At the WC level, Al$_{\mathrm{Ge}}$ in a sheet of SnGeSSe$_{3}$ (25% Al-doped) (remark: doubtful) shows a workfunction of 6.02 eV.